Computed values

At the DFT-HSE06 level, Ag₆Au₂Ti (C2/m) shows a formation energy of -0.03 eV per atom. According to vdW-DF-C09, Fe₇Mo (P6̄m2) (remark: doubtful: it includes the strain energy of another functional's geometry) has a formation energy of 0.01 eV per atom.